DFT results

When C on Si's site near the interface of nitrided SiO2 on the polar faces of 4H-SiC (5.8 Å into the 4H-SiC from interface 1, the Si face, (0001), of 4H-SiC against nitrided SiO2, at a site bonded to 4 C) is calculated with hybrid DFT (HSE06) (remark: one site in one model; one charge is only metastable; this method missed its lab check; includes rebonding), the vertical -1 → 0 trap level referenced to the VBM of 4H-SiC is 2.04 eV, the reorganization energy in the final charge state, q = -1 → 0 is 1.44 eV and the mass-weighted atomic displacement on charge capture or emission, ΔQ (0/-1) is 3.5 amu^½ Å. When an O atom (bonded to 1 In and 2 Ga; 3.80 Å from the defect) at interstitial H (charge -1; as H on metal; nearest metals Zn at 1.8 Å, In at 1.9 Å, Ga at 2.6 Å, Zn at 2.7 Å and Ga at 3.4 Å) in amorphous InGaZnO4 of low density (5.53 g/cm³) is calculated with HSE06 on r2SCAN geometries (remark: such values missed their lab check; a learned potential made the glass; usually not the lowest form at this charge), the ¹⁷O quadrupolar coupling constant C_Q is 4.89 MHz. We ran DFT (r2SCAN) on polar orthorhombic (Pca21) HfO2 with Zr on 50% of the cation sites (stress-free, one quasi-random Hf16Zr16O64 cell, uniform polarization reversal with oxygen crossing the cation planes, through Pbcm) (remark: not checked against measurements) and found that its polarization reversal barrier is 161.5 meV per formula unit, its energy of the polarization-reversed state with respect to the starting state, for a fixed dopant arrangement is 0.0 meV per formula unit and its ½ΔP on switching, c-axis component is 68.5 μC/cm². When SiHF* -> SiF* + H* on PtSi(011) with Si termination, in the b < a < c setting is calculated with RPBE//rev-vdW-DF2 (remark: not checked against measurements), the ΔE of reaction with adsorbates at infinite separation is -0.41 eV. When the Si recoil in silicon (Fd3̄m, #227) (bonded to 4 Si, 144-atom cell at 0 K, kicked along [-1 0.19 0], 47° from pointing at a bonded neighbour, on a line that passes 1.5 Å from the Si atom 4.3 Å ahead, one trajectory after a recoil of 22.6 eV) is calculated with r2SCAN molecular dynamics, the potential energy relative to the perfect crystal at 3.64 fs is 1.33 eV, the potential energy relative to the perfect crystal at 5.51 fs is 2.75 eV, the potential energy relative to the perfect crystal at 7.46 fs is 4.31 eV, the potential energy relative to the perfect crystal at 11.63 fs is 6.22 eV, the potential energy relative to the perfect crystal at 17.2 fs is 6.31 eV and the potential energy relative to the perfect crystal at 25.25 fs is 8.45 eV. We ran CCSD(T)//PBE0-D3(BJ) on the gas-phase reaction AlH2(OSiMe3) → AlH + SiMe3(OH) (remark: not checked against measurements) and found that its HTS − H_reactants at 298 K, single step is 312.9 kJ/mol. We ran DFT (r2SCAN) on B on Si's site next to interstitial H in 4H-SiC (P63mc) (4H polytype, charge 0, C3v symmetry, local vibrational mode: the 3rd highest of 3, a bend or wag of H across its bond to C, 2-fold degenerate, in a phonon gap) and found that its fractional contribution of a nearby silicon atom to the kinetic energy of the mode (3rd highest of 3 such contributions) is 0.04. When the reaction BuSH → SBu* + H* (by S-H scission, opening one of the surface's Si-O bonds; BuSH = butanethiol) on amorphous SiO2 with 4.1 F per nm² (1.45 nm² cell, gas at 10 Pa) is calculated with transition-state theory on r2SCAN+rVV10 (remark: this method missed its lab check on sticking probabilities; an unconfirmed saddle; one patch of a glass that a learned potential made; the product can fall back, so it assumes a further step that takes 1 s; the slab has a lower form; with estimated vibrations), the log10(r_net / s⁻¹) per site at 150 °C, competing reactions neglected is -13.2, the log10(r_net / s⁻¹) per site at 250 °C, competing reactions neglected is -12.4, the log10(r_net / s⁻¹) per site at 350 °C, competing reactions neglected is -12.5 and the log10(r_net / s⁻¹) per site at 450 °C, competing reactions neglected is -12.5. We ran ωB97M-V//ωB97X-D3(BJ) on gaseous GaMe2(OAc) (name: (acetato)dimethylgallium) (remark: the ion is at best metastable) and found that its contribution of gallium 4p atomic orbitals to the molecular orbital holding the excess electron in the rearranged anion is 45 %, its contribution of gallium 4s atomic orbitals to the molecular orbital holding the excess electron in the rearranged anion is 21 %, its contribution of carbon 2p atomic orbitals to the molecular orbital holding the excess electron in the rearranged anion is 11 %, its contribution of hydrogen 1s atomic orbitals to the molecular orbital holding the excess electron in the rearranged anion is 6 %, its contribution of oxygen 2p atomic orbitals to the molecular orbital holding the excess electron in the rearranged anion is 4 % and its part of the additional electron's orbital in the structurally rearranged anion not attributable to the isolated atoms' occupied shells is 9 %. We ran r2SCAN+rVV10//rev-vdW-DF2 on the reaction Si2H6* → 2 SiH3* on Ni/Si-terminated NiSi(111) precovered with 2.6 Si per nm² (1.16 nm² cell) (remark: not checked against measurements) and found that its ΔE of reaction with adsorbates at infinite separation is -1.15 eV. We ran CCSD(T)//ωB97X-D3(BJ) on the gas-phase DEA pathway of AsH₂(OH) with AsH₂⁻ as the ionic fragment and OH as the neutral fragment (remark: not checked against measurements) and found that its reaction threshold energy from thermochemistry at 0 K is 2.05 eV. When the peroxide state of self-trapped holes (charge +2) in amorphous In-Ga oxide with cation ratio In:Ga = 3:1 (on atoms within a few Å of an O site at the top of the valence band, originally bonded to Ga at 1.81 Å, In at 2.08 Å, In at 2.09 Å, Fermi level at the conduction band minimum, against the perfect film) is calculated with hybrid DFT (HSE06) (remark: a learned potential made the glass; not checked against measurements, and a related check on crystals missed; one site in one model), the E_form, charge state +2 is 2.58 eV. When the protolytic equilibrium [Sb(C₂H₃O₂)(OH)₂(H₂O)] ⇌ [Sb(C₂H₃O₂)(OH)₃]⁻ + H⁺ in aqueous medium (ligand, in any protonation state: acetate) is calculated with ωB97M-V/C-PCM//B3LYP-D4 with no outer waters and a literature proton hydration energy (remark: the same calculation in ωB97M-V/SMD missed its lab check), the pKa (25 °C) is 5.8. We ran DD-r2SCAN on interstitial H next to interstitial O in alpha-Al2O3 (R-3c) (in its lowest form at each charge) (remark: not checked against measurements) and found that its charge-state transition level (+/−) referenced to the VBM is 4.60 eV, its pressure coefficient of the (+1/-1) transition level relative to the valence band maximum is 5 meV/GPa and its linear pressure coefficient of E_CBM − ε(+1/-1) is 45 meV/GPa. When the reaction Sc(acac)2* → Sc(CH3C(O)CHC(CH2)O)(acac)* + H* on Al/Sc-terminated Al3Sc(111) (acac: acetylacetonate) is calculated with optB88-vdW//rev-vdW-DF2 (remark: the same calculation in rev-vdW-DF2 missed its lab check), the energy barrier for the surface reaction from the adsorbed initial state is 0.60 eV. We ran vdW-DF2 on HfI4 adsorbed on Mo(110), with half a layer of O in threefold hollows (2×1) (coverage 0.89 per nm², intact) (remark: not checked against measurements) and found that its energy of adsorption, negative when adsorption is favorable is -2.17 eV. We ran transition-state theory on rev-vdW-DF2//r2SCAN+rVV10 on the reaction [C4H9O3P]H* + MoCl5 → [C4H9O3P]MoCl4* + HCl at a full inhibitor layer of butylphosphonic acid (bound by BuPO3H2 + OH* → PC4H10O3* + H2O; 5.6 per nm²) on Cu₂O(100) with 5.6×10¹⁴ cm⁻² bridging OH (copper native oxide model) (1.43 nm² cell, gas at 10 Pa) (remark: not checked against measurements; from a constrained structure, not a true saddle; the adsorbed precursor is ionized, so this holds only at about one per cell; with estimated vibrations) and found that its Arrhenius activation energy of the reaction from the adsorbed state at 400 °C is 5.06 eV and its log10 k_fwd (k_fwd in s⁻¹, adsorbed reactant) at 400 °C is -24.7. We ran optB88-vdW//rev-vdW-DF2 on IrF₅* dissociation to IrF₄* + F* at the (211) surface of iridium (remark: this method puts whole depositions too far uphill) and found that its ΔE of reaction with adsorbates at infinite separation is -0.77 eV. We ran ωB97M-V/C-PCM//B3LYP-D4 with no outer waters on the aqueous-phase ligand exchange [Sc(HO₂)(H₂O)₅]²⁺ + HO₂⁻ → [Sc(HO₂)₂(H₂O)₄]⁺ + H₂O (ligand, in any protonation state: peroxide) (remark: the same calculation in ωB97M-V/SMD missed its lab check) and found that its log10 of the stability constant at 25 °C is 22.0. When diffusion of hafnium-site silicon via hafnium vacancies in hafnium oxide (Pca2₁, #29) (path: the lowest for long-range travel along one line, charge -4) is calculated with DFT (PBEsol) (remark: a rival form or path lies close; not checked against measurements), the lowest eigenvalue of the saddle-point elastic dipole tensor relative to the orientation-averaged ground state (positive for lattice expansion) is -19.3 eV, the intermediate principal component of the activation elastic dipole, saddle point minus orientation-averaged ground state (positive if it expands the crystal) is -13.3 eV and the max. principal value of the migration dipole tensor, transition state minus orientational average of the ground state (> 0 for expansion) is -8.6 eV. We ran r2SCAN+rVV10 on a Pca2_1 HfO₂ (001) slab in vacuum (6 cation layers) (polar axis c, 1×2 cell, with 2 × (OH⁻ added on the positive face and H⁺ added on the negative face), doped with 1 Be for Hf and 1 O vacancy per 52 Å² cell, dopants in the outermost cation layer at the polarization's negative face) (remark: not checked against measurements; includes a lasting rearrangement of the host; sensitive to the arrangement of H; the k-mesh can miss a band edge) and found that its ionisation energy EI on the P+ side is 6.83 eV, its ionization potential of the negatively polarized surface is 6.11 eV, its electron affinity of the positive polar surface is 2.47 eV, its electron affinity χ of the negatively poled surface is 1.76 eV and its calculated band-gap energy (counting any surface states) is 4.36 eV. When Ru(dmbd)(CO)3 adsorbed on Ru/Si-terminated CsCl-type RuSi(110) precovered with 1.2 dmbd per nm² (1.7 nm² cell, dmbd: 2,3-dimethylbutadiene) is calculated with rev-vdW-DF2, the longest Ru–C bond in the adsorbed species is 2.23 Å, the longest C–C bond in the adsorbed species is 1.50 Å and the internal C-O bond length of the adsorbate is 1.16 Å. When the gas-phase dissociative electron attachment e⁻ + Ta(OEt) → Ta⁻ + OEt is calculated with B2GP-PLYP-D3(BJ)//ωB97X-D3(BJ) (remark: not checked against measurements; spin-contaminated; an atom's spin-orbit lowering may be too small; a structure keeps a stray imaginary mode), the reaction threshold energy from thermochemistry at 0 K is 4.59 eV. We ran rev-vdW-DF2 on the reaction NHNH* → 2 NH* on Ru(0001) and found that its N···N distance in the TS, breaking bond is 1.78 Å, its magnitude of the imaginary frequency at the transition state in the rigid-slab approximation is 627 cm^-1, its Bader charge on the adsorbate in the transition state (net) is -0.82 e and its ΔZPE‡ (forward) is -0.10 eV.